Computed values

Pt2CuAl (space group I4/mmm), (100) surface, 4.0 Å film / r2SCAN / surface energy per unit area: 1.97 J/m2
Sc3BC3(110) slab (space group P4/mmm, tetragonal), 7.0 Å slab / SevenNet-l3i5 (machine-learned potential) / surface energy per unit area: 1.14 J/m2
ErTlSe2(11-20) slab (space group R-3m, rhombohedral), 4.1 Å slab / HSE06 (remark: doubtful: it includes the strain energy of another functional's geometry) / surface energy per unit area: 0.40 J/m2
LiBaBi(100) slab (space group P4/nmm, tetragonal), 10.0 Å slab / r2SCAN (remark: doubtful: it includes the strain energy of another functional's geometry) / surface energy per unit area: 0.64 J/m2
Cu2HgSiS2Se2(110) slab (space group Fmm2, orthorhombic), 11.1 Å slab / r2SCAN+SOC (remark: doubtful: it includes the strain energy of another functional's geometry) / surface energy per unit area: 0.55 J/m2
Fe2IrRh6 (space group C2/m), (001) surface, 6.4 Å film / MACE-MPA-0 (machine-learned potential) / surface energy per unit area: 2.00 J/m2
InGa2B2Sb5(11-20) slab (space group R3m, rhombohedral), 8.2 Å slab / HSE06 (remark: doubtful: it includes the strain energy of another functional's geometry) / surface energy per unit area: 0.33 J/m2
L12 TaCo3(311) slab (space group Pm-3m, cubic), 5.4 Å slab / r2SCAN (remark: doubtful: it includes the strain energy of another functional's geometry) / surface energy per unit area: 2.88 J/m2
CuSn4(101) slab (space group P4/nbm, tetragonal), 8.6 Å slab / N12 (remark: doubtful: it includes the strain energy of another functional's geometry) / surface energy per unit area: 0.51 J/m2
BaIn(010) slab (space group Cmcm, orthorhombic), 18.7 Å slab / PET-OMat-S (machine-learned potential) / surface energy per unit area: 0.22 J/m2
CaCuBi(110) slab (space group F-43m, cubic), 9.3 Å slab / PET-MAD-S 1.6 (machine-learned potential) / surface energy per unit area: 0.80 J/m2
Pd4AuIn(010) slab (space group C2/m, monoclinic), 7.8 Å slab / HSE06 (remark: doubtful: it includes the strain energy of another functional's geometry) / surface energy per unit area: 1.40 J/m2
Cu3Au-type TiIr3(111) slab, 4.4 Å slab / r2SCAN+rVV10 / surface energy per unit area: 2.94 J/m2
Ti2Si (space group I4/mcm), (100) surface, 12.2 Å film / HSE06 (remark: doubtful: it includes the strain energy of another functional's geometry) / surface energy per unit area: 2.95 J/m2
ScZrZn2(110) slab (space group Fm-3m, cubic), 11.6 Å slab / LDA (remark: doubtful: it includes the strain energy of another functional's geometry) / surface energy per unit area: 1.68 J/m2
ordered Cd0.5Hg0.5S(100) slab (space group P-4m2, tetragonal), 10.4 Å slab / PBEsol / surface energy per unit area: 0.34 J/m2
SrNi2Ge(11-20) slab (space group R-3m, rhombohedral), 4.1 Å slab / r2SCAN / surface energy per unit area: 1.19 J/m2
Cs2HgSnTe4(100) slab (space group I-42m, tetragonal), 4.5 Å slab / r2SCAN+D3(BJ) / surface energy per unit area: 0.27 J/m2
LaO2(010) slab (space group C2/m, monoclinic), 8.2 Å slab / LDA (remark: doubtful: it includes the strain energy of another functional's geometry) / surface energy per unit area: 1.18 J/m2
MoRu7(11-20) slab (space group P-6m2, hexagonal), 6.8 Å slab / PBEsol / surface energy per unit area: 3.61 J/m2
RuPtZnAl (space group F-43m), (110) surface, 8.5 Å film / r2SCAN / surface energy per unit area: 2.10 J/m2
ordered In0.5Ga0.5P0.25Sb0.75(11-20) slab (space group P3m1, trigonal), 4.3 Å slab / r2SCAN / surface energy per unit area: 0.39 J/m2
V5MnRu6 (space group Cmmm), (010) surface, 12.6 Å film / PET-OMat-S (machine-learned potential) (remark: not the ground state) / surface energy per unit area: 2.40 J/m2
HfPo(11-20) slab (space group P63/mmc, hexagonal), 7.4 Å slab / r2SCAN / surface energy per unit area: 0.54 J/m2
MgZr5Zn4 (space group P4/mmm), (101) surface, 9.7 Å film / HSE06 (remark: doubtful: it includes the strain energy of another functional's geometry) / surface energy per unit area: 1.79 J/m2
ordered Rb0.2Na0.8I(110) slab (space group C2/m, monoclinic), 8.8 Å slab / HISS+SOC (remark: doubtful: it includes the strain energy of another functional's geometry) / surface energy per unit area: 0.20 J/m2
Sc2Pd2Sn(100) slab (space group P4/mbm, tetragonal), 7.5 Å slab / PET-OMAD-S (machine-learned potential) / surface energy per unit area: 1.37 J/m2
Y2Pt2In (space group P4/mbm), (100) surface, 7.7 Å film / SCAN+rVV10 (remark: doubtful: it includes the strain energy of another functional's geometry) / surface energy per unit area: 1.70 J/m2
Pd7In(100) slab (space group I4/mmm, tetragonal), 5.9 Å slab / SG4 (remark: doubtful: it includes the strain energy of another functional's geometry) / surface energy per unit area: 1.84 J/m2
AuNiBi2 (space group P-3m1), (10-10) surface, 7.5 Å film / r2SCAN+rVV10 / surface energy per unit area: 0.72 J/m2
TiMo(010) slab (space group Pmmn, orthorhombic), 11.0 Å slab / HSE06 (remark: doubtful: it includes the strain energy of another functional's geometry) / surface energy per unit area: 2.78 J/m2
InAl2NAs2(11-20) slab (space group P3m1, trigonal), 3.9 Å slab / LDA (remark: doubtful: it includes the strain energy of another functional's geometry) / surface energy per unit area: 0.63 J/m2